Computed values

Ge₇Ni₇PdSi (Pm) (+1.6% biaxial strain in the (001) plane) was studied in PBE (remark: doubtful), where its longest distance from Ni to its first shell of neighbours equals 2.947 Å.
GeNi₃Pd₃Si₂ (Pm) (-3% uniaxial strain along [100]) was studied in PBEsol, where its longest distance from Ni to its first shell of neighbours equals 2.832 Å and its mean transverse strain equals 1.240 %.
CrFeNi₂ (Pmmm) (-1.6% biaxial strain in the (001) plane) was studied in PBE, where its longest distance from Ni to its first shell of neighbours equals 2.514 Å and its strain normal to the (001) plane equals 0.912 %.
Within PBE, Pt3NiSi4 (Pm) (-0.5% biaxial strain in the (001) plane) is found to have a longest distance from Ni to its first shell of neighbours of 2.881 Å and a strain normal to the (001) plane of 0.510 %.
Pt2Mo-type Ni₂V (Immm) (at 3 GPa) was studied in PBE, where its longest distance from Ni to its first shell of neighbours equals 2.543 Å and its change in volume equals -1.384 %.
Within PBEsol, Ni3Sn2 (Pnma) (+2% biaxial strain in the (001) plane) is found to have a longest distance from Ni to its first shell of neighbours of 2.856 Å and a strain normal to the (001) plane of -1.698 %.
Within PBE, CuNi (Cmmm) (at 9 GPa) is found to have a longest distance from Ni to its first shell of neighbours of 2.896 Å and a change in volume of -4.623 %.
Ni₃Pt (C2/m) (+1% uniaxial strain along [001]) was studied in PBE, where its longest distance from Ni to its first shell of neighbours equals 2.627 Å and its mean transverse strain equals -0.299 %.